| formula | case | theory | remark | ¹¹⁵In NMR quadrupolar coupling parameter C_Q [MHz] |
|---|---|---|---|---|
| InGaZnO4 quenched into the amorphous state at 270 K ps⁻¹ | In atom (bonded to 5 O; 2.69 Å from the defect) at interstitial H (charge +1; as a hydroxyl; nearest metals Zn at 2.2 Å, Ga at 2.4 Å, Zn at 2.6 Å, Zn at 2.7 Å and In at 2.7 Å) | HSE06 on r2SCAN geometries | such values missed their lab check, which had only other elements; a learned potential made the glass | 333 |